mBJ run on BaAlSnH in P3m1, point defect V_Ba (q = 0), 36-atom host supercell (remark: doubtful) finished: net spin moment of the cell = 0.000 μB
HSE06 hybrid DFT run on NbNi2Al3 in P4/mmm, (110) slab, thickness t = 8.1 Å finished: work function = 4.58 eV